According to r2SCAN meta-GGA, NaLi2PtH3 (P4/mmm, tetragonal) has a V/N of 11 Å³ per atom.
According to optB86b-vdW, LiCu2 (R-3m, rhombohedral) has a V/N of 12 Å³ per atom.